Calculated properties

compound	symmetry	theory	Young's modulus of elasticity [GPa]
Zn4Ge3Se10	I-42d	r2SCAN+rVV10	59
Hf4Ti2RhIr5Bi2Sb4	P-4m2	r²SCAN	174
Ca₂Th₃BAs₃	No. 193	r²SCAN	96
Pd₁₂P₂H₅	No. 25	r²SCAN	132
Dy₆MgSc₂HfS₁₄	No. 6	r2SCAN+rVV10	120
LiAlW₄Si₇N₁₆	No. 166	r²SCAN	203
BiZn₄Sb₇O₁₆	No. 6	r2SCAN+rVV10	38
YCBr	C2/m	r2SCAN+D4	41